DFT results

Task: estimate the DFT (PBEsol) result for SrCaCl2Br2 (P-1).
Answer: speed of sound (shear waves, polycrystal) 1.816 km/s and Debye temperature Θ_D from the average sound velocity 195.3 K

Q: What does PET-OMAD-S (machine-learned potential) give for K4CdAsP (R3m)?
A: The speed of sound (shear waves, polycrystal) is 1.757 km/s and the Debye temperature Θ_D from the average sound velocity is 176.5 K.

Q: What does DFT (PBEsol) give for Co6ZnGaSi4 (P6/mmm)?
A: The speed of sound (shear waves, polycrystal) is 3.999 km/s and the Debye temperature Θ_D from the average sound velocity is 569.3 K.

Q: What does DFT (r2SCAN) give for Sc2AlN3 (P2_1/m)?
A: The speed of sound (shear waves, polycrystal) is 6.114 km/s and the Debye temperature Θ_D from the average sound velocity is 921.4 K.